First-principles data

According to PBEsol, a neutral Ni-on-Sc antisite (16-fold site) in Sc3Co2Ni7 (space group C2/m) (36-atom cell) has a density of states within about 0.4 eV of the Fermi energy of 1.126 states/eV per atom, a spin polarization near the Fermi level of -35.84 %, a total spin magnetic moment of the cell of 11.98 μB and a largest on-site spin moment of 1.390 μB.
According to HSE06, A15 Mo3Ir has a density of states within about 0.4 eV of the Fermi energy of 0.900 states/eV per atom.
At the AM05 level, an Ag dopant on a Ni site (Ag_Ni) (next to 2 In, 8 Ni and 2 Ta) in tetragonal TaNi6In (space group P4/mmm) (1 in every 24 substituted) shows a density of states within about 0.4 eV of the Fermi energy of 0.438 states/eV per atom.
According to HSE06, a neutral Nb monovacancy (V_Nb) in tetragonal Ti2NbRh3 (space group P4/mmm) (simulation box of 24 atoms) has a density of states within about 0.4 eV of the Fermi energy of 0.536 states/eV per atom.
At the PBEsol level, Pd substituting for Au in La3Au2Ag3 (space group P31m) (1 in 6) shows a density of states within about 0.4 eV of the Fermi energy of 0.729 states/eV per atom.
According to SCAN, a neutral Se monovacancy (V_Se) (site 1 of 2) in hexagonal NbW3S4Se4 (space group P-6m2) (simulation box of 36 atoms) has a density of states within about 0.4 eV of the Fermi energy of 0.255 states/eV per atom.
At the HISS level, an In dopant on a Mg site (In_Mg) (13-fold site) in rhombohedral Mg4Pd5Bi4 (space group R3m) (In doping level: 25%) shows a density of states within about 0.4 eV of the Fermi energy of 0.266 states/eV per atom.
At the r2SCAN level, a Li dopant on a Sc site (Li_Sc) in cubic ScNi2Ga (space group Fm-3m) (1 in every 8 substituted) shows a density of states within about 0.4 eV of the Fermi energy of 0.643 states/eV per atom.
According to LDA, monoclinic NiPtBi3 (space group P21/m) has a density of states within about 0.4 eV of the Fermi energy of 0.530 states/eV per atom.
At the r2SCAN+rVV10 level, a Sc dopant on a Fe site (Sc_Fe) (next to 8 Fe) in D03 Fe3Ga (space group Fm-3m) (1 in every 24 substituted) shows a density of states within about 0.4 eV of the Fermi energy of 0.752 states/eV per atom, a spin polarization near the Fermi level of -55.01 %, a total spin magnetic moment of the cell of 57.79 μB and a largest on-site spin moment of 2.796 μB.
According to HSE06, a neutral Ag-on-Ca antisite in CaAgCu4 (space group F-43m) (24-atom cell) has a density of states within about 0.4 eV of the Fermi energy of 0.267 states/eV per atom.
According to HSE06, an In dopant on an Al site (In_Al) in tetragonal MnAlSi (space group P4/nmm) (1 in every 8 substituted) has a density of states within about 0.4 eV of the Fermi energy of 0.303 states/eV per atom, a spin polarization near the Fermi level of -32.98 %, a total spin magnetic moment of the cell of 26.72 μB and a largest on-site spin moment of 3.669 μB.
At the PBEsol level, P substituting for Se in Cu3AsSe4 (space group I-42m) (1 in 16) shows a density of states within about 0.4 eV of the Fermi energy of 0.395 states/eV per atom.
At the r2SCAN level, Ga substituting for Sb in Hf4SbAs2P (space group P-6m2) (1 in 4) shows a density of states within about 0.4 eV of the Fermi energy of 0.342 states/eV per atom.
At the r2SCAN level, a Cu dopant on a Ru site (Cu_Ru) in cubic RuO2 (space group Pa-3) (1 in every 8 substituted) shows a density of states within about 0.4 eV of the Fermi energy of 0.566 states/eV per atom.
At the MVS level, a neutral Cr vacancy in CrCoAl5 (space group P4/mmm) (28-atom cell) shows a density of states within about 0.4 eV of the Fermi energy of 0.346 states/eV per atom, a spin polarization near the Fermi level of 1.65 %, a total spin magnetic moment of the cell of 10.15 μB and a largest on-site spin moment of 3.327 μB.
According to GAM, Ir2NiCu2Al3 (space group Cmm2) has a density of states within about 0.4 eV of the Fermi energy of 0.547 states/eV per atom.
At the LDA (VWN) level, tetragonal TiVRh2 (space group P4/mmm) shows a density of states within about 0.4 eV of the Fermi energy of 1.290 states/eV per atom.
According to LDA, a Mn dopant on a Sc site (Mn_Sc) (site 3 of 5) in tetragonal ordered Sc3Ga0.25Al0.75 (space group P4/mmm) (1 in every 24 substituted) has a density of states within about 0.4 eV of the Fermi energy of 1.247 states/eV per atom, a spin polarization near the Fermi level of -3.56 %, a total spin magnetic moment of the cell of 1.188 μB and a largest on-site spin moment of 2.278 μB.
According to optPBE-vdW, a Li dopant on a Mo site (Li_Mo) in A15 Mo3Ge (1 in every 24 substituted) has a density of states within about 0.4 eV of the Fermi energy of 0.531 states/eV per atom.
At the PBEsol level, orthorhombic Hf4IrZn3 (space group Pmmm) shows a density of states within about 0.4 eV of the Fermi energy of 0.552 states/eV per atom.
According to PBEsol, neutral In on the Zn site (In_Zn) (4-fold site) in tetragonal La2Zn3InAl4 (space group P-4m2) (simulation box of 30 atoms) (remark: doubtful) has a density of states within about 0.4 eV of the Fermi energy of 0.274 states/eV per atom.
At the r2SCAN level, cubic Ir4InSe8 (space group F-43m) shows a density of states within about 0.4 eV of the Fermi energy of 0.511 states/eV per atom.
At the r2SCAN+SOC level, Sc5Pd4Au (space group P4/mmm) shows a density of states within about 0.4 eV of the Fermi energy of 0.660 states/eV per atom.
According to PBEsol, a neutral Zr monovacancy (V_Zr) in trigonal Zr2O (space group P-31m) (simulation box of 27 atoms) has a density of states within about 0.4 eV of the Fermi energy of 0.652 states/eV per atom.
According to optB88-vdW, Sn substituting for Al in VMnFeAl (space group F-43m) (1 in 8) has a density of states within about 0.4 eV of the Fermi energy of 0.814 states/eV per atom, a spin polarization near the Fermi level of -50.99 %, a total spin magnetic moment of the cell of 6.718 μB and a largest on-site spin moment of 0.733 μB.
According to r2SCAN+rVV10+SOC, monoclinic Pt4NiCuAl9 (space group Cm) has a density of states within about 0.4 eV of the Fermi energy of 0.445 states/eV per atom.
At the HSE06 level, Ag9In2Ga (space group P4/mmm) shows a density of states within about 0.4 eV of the Fermi energy of 0.282 states/eV per atom.
At the LDA level, TaCr2 (space group Fd-3m) shows a density of states within about 0.4 eV of the Fermi energy of 1.100 states/eV per atom.
According to r2SCAN, rutile-type WO2 has a density of states within about 0.4 eV of the Fermi energy of 0.278 states/eV per atom.
At the r2SCAN+SOC level, a neutral La monovacancy (V_La) (next to 1 Ge and 5 Se) in tetragonal La5GeSe4 (space group I4/m) (simulation box of 30 atoms) shows a density of states within about 0.4 eV of the Fermi energy of 0.405 states/eV per atom.
At the HISS level, hexagonal ZrTiCSe (space group P63mc) shows a density of states within about 0.4 eV of the Fermi energy of 0.204 states/eV per atom.